Q: What does MS2 give for arsenic replacing sulfur in a sheet of TaS2 (12.5% As substitution) (remark: doubtful: the cells may differ in a second way, such as a distortion that only some of them made, so their differences needn't come from the stated change)?
A: The work function is 6.02 eV.

Q: What does N12 give for the (11-20) surface of Cu2Nb (space group P6/mmm) (10.6 Å slab)?
A: The work function is 4.40 eV.

Task: estimate the MACE-MPA-0+D3(BJ) (machine-learned potential) result for SnGe2SiTe4S4 (space group P2).
Answer: bulk modulus 28 GPa

Task: estimate the r2SCAN result for Rh6CaGe3Sb (space group P-6m2).
Answer: lattice constant a 7.309 Å and lattice constant c 3.837 Å

Task: estimate the PBEsol result for the (100) surface of PdCs2Te2 (space group Immm) (6.1 Å slab).
Answer: work function 2.85 eV

Task: estimate the HISS result for SnGaZr4C2 (space group P-6m2).
Answer: density of states within about 0.4 eV of the Fermi level 0.252 states/eV per atom

Q: What does HSE06 give for the (110) surface of GaNiV (space group I4mm) (3.8 Å slab)?
A: The density of states within about 0.2 eV of the Fermi level is 0.567 states/eV per atom.

Q: What does PET-MAD-S 1.6 (machine-learned potential) give for the (100) surface of ordered In0.8Ga0.2As (space group I-4) (9.5 Å slab)?
A: The surface energy is 0.90 J/m².

Q: What does HSE06 give for molybdenum replacing zirconium in ZrScBa2O6 (space group Fm-3m) (1/4 substitution)?
A: The spin polarisation near the Fermi level is -78.56 %, the net spin moment of the cell is 2 μB and the largest spin moment on one atom is 0.157 μB.

Task: estimate the r2SCAN result for the (100) surface of NiPdPtFe (space group I-4m2) (5.7 Å slab) (remark: doubtful: it includes the strain energy of another functional's geometry).
Answer: surface energy 2.11 J/m²

Task: estimate the SevenNet-0+D3(BJ) (machine-learned potential) result for Zn6Sb3AsO12 (space group Pc).
Answer: formation energy -1.39 eV per atom

Task: estimate the PET-OMat-S (machine-learned potential) result for Mo8WTa2 (space group C2/m).
Answer: formation energy -0.08 eV per atom